According to PET-OMat-S (machine-learned potential), Sb$_{2}$VZr$_{6}$ (P$\bar{6}$2m) has a ΔH$_{f}$ of -0.44 eV/atom.
According to LDA, C$_{4}$MoV$_{3}$ (I4/mmm) (remark: doubtful: it includes the strain energy of another functional's geometry) has a ΔH$_{f}$ of -0.36 eV/atom.
According to SevenNet-0 (machine-learned potential), AuFeTi$_{4}$ (P4/mmm) has a ΔH$_{f}$ of -0.35 eV/atom.
At the r2SCAN level, BiO$_{6}$SbSr$_{2}$ (R$\bar{3}$) shows a ΔH$_{f}$ of -2.28 eV/atom.
At the HSE06 level, CdCu$_{2}$SnTe$_{4}$ (Aem2) (remark: doubtful: it includes the strain energy of another functional's geometry) shows a ΔH$_{f}$ of -0.27 eV/atom.
At the PBEsol level, Mo$_{5}$V$_{3}$ (Im$\bar{3}$m) shows a ΔH$_{f}$ of -0.12 eV/atom.
According to TM, tetragonal MgFeCu2N (P4/mmm) has a ΔH$_{f}$ of 0.16 eV/atom.
According to LDA, Hf4C2AsSe (P-6m2) (remark: doubtful: it includes the strain energy of another functional's geometry) has a ΔH$_{f}$ of -1.17 eV/atom.
According to PBEsol, Ba$_{4}$CoPdSr$_{6}$ (Pmmm) has a ΔH$_{f}$ of 0.02 eV/atom.
At the OFR2 level, Ag$_{2}$MnSn (Fm$\bar{3}$m) shows a ΔH$_{f}$ of 0.16 eV/atom.
At the r2SCAN level, Hg3BiI3 (Pm) shows a ΔH$_{f}$ of -0.32 eV/atom.
At the r2SCAN level, CdHg$_{3}$Se$_{2}$Te$_{2}$ (R3m) shows a ΔH$_{f}$ of -0.32 eV/atom.
At the r²SCAN+rVV10 level, Rh$_{2}$YZn$_{3}$ (P6/mmm) shows a ΔH$_{f}$ of -0.58 eV/atom.
According to PBEsol+D3, C$_{6}$H$_{4}$Br$_{2}$O$_{2}$Te (Pc) (remark: doubtful: it includes the strain energy of another functional's geometry) has a ΔH$_{f}$ of -0.10 eV/atom.
According to LDA, CaHfN2 (Pmmn) (remark: doubtful: it includes the strain energy of another functional's geometry) has a ΔH$_{f}$ of -1.78 eV/atom.
At the HSE06 level, Ni5Al (Pmmn) (remark: doubtful) shows a ΔH$_{f}$ of -0.29 eV/atom.
At the MACE-MPA-0 (machine-learned potential) level, Ir$_{2}$MgS$_{6}$ (Cmmm) shows a ΔH$_{f}$ of -0.23 eV/atom.
According to vdW-DF-cx, Au$_{2}$Ga$_{2}$Mg$_{2}$Sc (R$\bar{3}$m) (remark: doubtful: it includes the strain energy of another functional's geometry) has a ΔH$_{f}$ of -0.54 eV/atom.
According to mBEEF, Al$_{5}$BaPd$_{2}$ (Immm) (remark: doubtful: it includes the strain energy of another functional's geometry) has a ΔH$_{f}$ of -0.71 eV/atom.
According to WC, MgHgZn3Se5 (Imm2) has a ΔH$_{f}$ of -0.66 eV/atom.
At the RPA@r²SCAN level, Zr2V2CN3 (Cmmm) shows a ΔH$_{f}$ of -1.21 eV/atom.
According to PBEsol, SiTe$_{3}$Y (P$\bar{3}$1m) (remark: doubtful: it includes the strain energy of another functional's geometry) has a ΔH$_{f}$ of -0.75 eV/atom.
According to optB88-vdW, MgTe$_{2}$Ti (P6$_{3}$/mmc) has a ΔH$_{f}$ of -0.67 eV/atom.
At the PBEsol level, LiNaSe$_{2}$Zn (P3m1) shows a ΔH$_{f}$ of -0.98 eV/atom.